Calculated properties

alpha-B (R-3m), at 7.5 GPa by PET-MAD-S 1.6 (machine-learned potential) => orientation-averaged phonon thermal conductivity at 300 K 115.5 W/mK, κph(300 K) perpendicular to the c axis 111.2 W/mK, κph ∥ c at 300 K 124.1 W/mK, direction-averaged lattice contribution to the thermal conductivity at 300 K with every element isotopically pure 133.0 W/mK; vs measured: B (phase not stated) at ambient pressure: thermal conductivity 27.7 W/(m K) (300 K); B (rhombic) at ambient pressure: thermal conductivity 27.4 W/(m K) (298 K); B (rhombohedral, R-3m) at ambient pressure: thermal conductivity 27 W/(m K) (298 K)